Compound & Symmetry & Functional & Total (electronic + ionic) dielectric constant \\
\hline
LuMoO4 & P-1 & r²SCANh & 16.6 \\